{"formula": "NbTaN2", "sg": "P-6m2, No. 187", "case": "ordered, space group P-6m2, 25% unlike pairs", "xc": "r2SCAN", "remark": "doubtful: it includes the strain energy of another functional's geometry", "E − E(P-3m1 order, 25% unlike pairs) [meV/atom]": 0.407}
{"formula": "Pt2SSe3", "sg": "P3m1, No. 156", "xc": "r2SCAN", "remark": "doubtful: it includes the strain energy of another functional's geometry", "E − E(P-3m1 order, 25% unlike pairs) [meV/atom]": -1.403}